DFT results

[HSE12] cubic AuIn2 (space group Fm-3m), In-site Hg (HgIn), 1 in 16: density of electronic states g(E) within roughly 0.4 eV on either side of the Fermi level = 0.268 states/eV per atom
[DFT (LDA)] trigonal Nb6SnS8 (space group P-3), S-site O (OS) (6-fold site), 1 in 16: density of electronic states g(E) within roughly 0.4 eV on either side of the Fermi level = 0.388 states/eV per atom
[TM] tetragonal MoRh2Al (space group P4/mmm): density of electronic states g(E) within roughly 0.4 eV on either side of the Fermi level = 0.453 states/eV per atom
[DFT (r2SCAN)] monoclinic Ti3Cu2Al4 (010) surface (space group C2/m), 8.5 Å film: surface energy σ = 1.8 J m-2
[DFT-PBEsol] orthorhombic Y2Cu2Ga (100) surface (space group Immm), 4.1 Å film: surface energy σ = 1.4 J m-2
[BEEF-vdW] NiAgCu12Ge2 (space group Imm2) (remark: doubtful: it includes the strain energy of another functional's geometry): E_f = 0.1 eV atom⁻¹
[HISS] A15 Nb3Ge, Nb-site Li (LiNb), 1 in 24: density of electronic states g(E) within roughly 0.4 eV on either side of the Fermi level = 0.654 states/eV per atom
[DFT-PBEsol] hexagonal V4GaGeC2 (11-20) surface (space group P-6m2), 5.9 Å film: work function Φ = 4.0 eV
[DFT-PBEsol] orthorhombic VHf2NbO8 (space group Cmm2), neutral Hf vacancy (Vac_{Hf}) (site 2 of 2), 24-atom cell: average outward relaxation of the first-neighbor shell around the defect = 0.161 Å, maximum atomic displacement in the host lattice = 0.428 Å
[DFT (r2SCAN)] orthorhombic Ta5Pd (100) surface (space group Cmmm), 9.2 Å film: mean NN distance = 2.762 Å, z_max − z_min of the slab's atomic positions = 6.933 Å, minimum distance between any two atoms = 2.681 Å
[PET-OMAD-S (machine-learned potential)] orthorhombic Ca2La2Ag8Si7Ge (space group Imma), far pair: pair association energy (negative favors association) = 0.002 eV
[DFT-PBEsol] trigonal TaAlN2 (space group P3m1): E_f = -1.0 eV atom⁻¹
[r2SCAN+D4] InGa3Se4 (space group Cm), sheet, 1 layer (remark: doubtful): ionization energy = 6.1 eV
[r2SCAN+D3(BJ)] monoclinic Bi2Sb2Se3Te3 (space group C2/m), neutral interstitial F atom (F_{i}), 30-atom cell: maximum atomic displacement in the host lattice = 0.581 Å
[hybrid DFT (HSE06)] orthorhombic La3Pd3Ge (010) surface (space group Imm2), 10.8 Å film: theoretical energy gap = 0.0 eV
[DFT-PBEsol] monoclinic InGaS2 (space group C2/c) (remark: doubtful): mean NN distance = 2.469 Å, average bond length from Ga to its 4 closest atoms = 2.316 Å
[DFT (r2SCAN)] orthorhombic Hf5Zn (010) surface (space group Cmmm), 12.9 Å film: surface energy σ = 2.1 J m-2
[hybrid DFT (HSE06)] cubic Rh7Ga (space group Fm-3m), neutral Rh vacancy (VRh) (next to 12 Rh), 32-atom cell, Ga-rich (remark: doubtful: it includes the strain energy of another functional's geometry): formation enthalpy = 2.3 eV
[DFT (r2SCAN)] cubic PdAgZn2 (space group Fm-3m), Pd-site Cu (CuPd), 1 in 8: energy of substitution = 1.1 eV
[r2SCAN+rVV10] trigonal NiPtBi2 (space group P-3m1): density of electronic states g(E) within roughly 0.2 eV on either side of the Fermi level = 0.526 states/eV per atom, avg. Fermi velocity vF = 7.619 10⁵ m/s
[DFT-PBEsol] tetragonal YPdAs (space group P4/nmm), neutral interstitial He atom (He_{i}), 24-atom cell, from the pure elements: formation enthalpy = 1.7 eV
[r2SCAN+SOC] cubic TiTaWAl (space group F-43m), Ti-site Zr (ZrTi), 1 in 8: energy of substitution = 0.5 eV
[DFT-PBEsol] monoclinic CsLiMgS2 (space group C2/m), neutral S vacancy (VS) (5-fold site), 30-atom cell, from the pure elements: formation enthalpy = 4.3 eV
[DFT-PBEsol] cubic TiVRhGa (space group F-43m): net magnetic moment μ = 0.7 μ_B/atom